DFT results

We ran rev-vdW-DF2 on Ru(dmbd)(CO)3 adsorbed on Ru(0001) precovered with 0.6 dmbd per nm² (1.59 nm² cell, dmbd: 2,3-dimethylbutadiene) (remark: a ligand is bound by another atom than usual) and found that its shortest bond from adsorbate Ru to surface Ru is 2.62 Å, its shortest bond from adsorbate C to surface Ru is 2.02 Å, its longest Ru-C bond length within the adsorbate is 2.35 Å, its longest C-C bond length within the adsorbate is 1.51 Å, its Ru-O bond length within the adsorbate is 2.36 Å and its longest C-O bond length within the adsorbate is 1.25 Å.